Simulation summary

The recoil ejection of Ge from the surface of 2×1-reconstructed Si0.5Ge0.5(100) with one H on each dimer atom, modified by H-to-F replacement at 4.9 per nm² (kick along the outward normal to the Ge atom, which has 2 Ge-Si and 1 Ge-Ge bonds to the surface and lies 2.62 Å below the highest atom, 1.22 nm² cell at 0 K, one trajectory after a recoil of 7.486 eV) was studied in r²SCAN molecular dynamics, where its outward z-displacement of Ge at time 11.8 fs equals 0.52 Å, its outward z-displacement of Ge at time 23.8 fs equals 1.00 Å, its outward z-displacement of Ge at time 38.8 fs equals 1.52 Å, its outward z-displacement of Ge at time 56.8 fs equals 2.02 Å, its outward z-displacement of Ge at time 79.3 fs equals 2.52 Å and its outward z-displacement of Ge at time 104.8 fs equals 3.00 Å.